Formula, System, Theory, Remark, "H–Zn separation averaged over 2 neighbours of the defect's hydrogen atom (64-site supercell, single-k-point sampling) [Å]"
zinc-blende ZnSe, "vacancy–H defect pair (V_Se–H_i), defect charge -1, point group C2v", RPBE at r²SCAN's lattice, the cell may be too small, 1.710